Formula & Space group & System & Theory & Remark & Result \\
\hline
LaTeSe₂O & P4/nmm & (100) surface, 6.2 Å thick & DFT-PBEsol & - & work function φ 4.46 eV \\
ZrMnPt$_2$ & I4/mmm & - & DFT-HSE06 & - & net magnetization 1.14 μ_B/atom \\
CoSb$_2$O$_3$Br$_2$ & - & atomically thin sheet & HISS & not the ground state & E$_{vac}$ − E$_{VBM}$ 7.41 eV \\
BaNiSn2 & R-3m & (11-20) surface, 8.7 Å film & rMS-RPBEl & doubtful: it includes the strain energy of another functional's geometry & surface formation energy 0.62 J/m^2 \\
HfCoAl$_2$ & Cmcm & (001) facet, 9.9 Å thick film & DFT-r2SCAN & - & calculated energy band gap 0.00 eV \\
Ag$_2$HgGeS$_3$Te & Cm & (010) facet, 8.0 Å thick film & PET-OMAD-S (machine-learned potential) & - & surface formation energy 0.27 J/m^2 \\
Li$_4$V$_4$Os$_4$SnPb$_3$ & P$\bar{4}$3m & - & SOGGA & - & Hill shear modulus 39.43 GPa; Young's modulus (Voigt–Reuss–Hill average) 109.8 GPa; highest phonon frequency at q = 0 for the cell used in the calculation 419.3 cm⁻¹; LiVOsSn–LiVOsPb mixing energy (F$\bar{4}$3m endmembers as reference) -0.002 meV/atom; polycrystalline Poisson's ratio ν (Hill average) 0.393; polycrystalline longitudinal elastic wave velocity v$_l$ 4.305 km s⁻¹ \\
TaRhP & Pnma & (001) facet, 14.3 Å thick film & HISS & - & work function φ 4.45 eV \\
MnRh2Ga & Fm-3m & (110) surface, 8.4 Å film & r2SCAN+rVV10 & - & net magnetization 1.18 μ_B/atom \\
RbAg$_2$Cl$_3$ & Immm & (100) facet, 8.5 Å thick film & DFT-PBEsol & - & surface formation energy 0.24 J/m^2 \\
Rb3LaCl6 & R-3 & - & DFT-r2SCAN & - & calculated max. energy gap near E$_F$ 5.397 eV; calculated ε(lowest unoccupied) − ε(highest occupied) 5.397 eV \\
CoPt3 & I4/mmm & - & DFT-PBEsol & - & polycrystalline longitudinal elastic wave velocity v$_l$ 4.607 km s⁻¹; polycrystalline shear wave velocity 2.331 km s⁻¹; elastic-constant Debye temperature T$_D$ 322.2 K \\
BaMg$_4$In$_8$ & C2/m & H$_\text{i}$ (q = 0), 26-atom host supercell & DFT (LDA) & - & DOS within ~0.4 eV of E$_F$ 0.384 states/eV per atom \\
ordered W$_{0.5}$Mo$_{0.5}$STe & P2$_1$/m & - & r2SCAN+D3(BJ) & - & DOS within ~0.4 eV of E$_F$ 0.288 states/eV per atom \\
Cs₂F₂I₄Ru & No. 139 & - & SevenNet-0 (machine-learned potential) & doubtful: it relaxed to a cell whose proportions differ from the given one's by over 8% & heat of formation -1.28 eV per atom \\
cubic Laves phase GdNi$_2$ & - & Y$_\text{Gd}$, substituted fraction x = 1/8 & DFT-r2SCAN & doubtful: it includes the strain energy of another functional's geometry & substitution energy E$_{sub}$ -0.12 eV \\